First-principles data

According to r2SCAN, intermetallic ZnAl₃(210) [No. 221] has a work function of 4.28 eV.